At the r2SCAN+D3(BJ) level, ZnVO3(100) (space group Pnma) (slab thickness = 7.7 Å) shows a surface energy of 1.2 J/m2.

At the optB88-vdW level, SrPtGa(11-20) (space group P-6m2) (slab thickness = 10.8 Å) (remark: doubtful: it includes the strain energy of another functional's geometry) shows a surface energy of 0.9 J/m2.

At the GGA-PBEsol level, LaScNi2Sn2(10-10) (space group P-3m1) (slab thickness = 3.8 Å) shows a surface energy of 1.6 J/m2.

At the DFT-LDA level, CaNiIn4(110) (space group Cmcm) (slab thickness = 4.2 Å) (remark: doubtful: it includes the strain energy of another functional's geometry) shows a surface energy of 1.0 J/m2.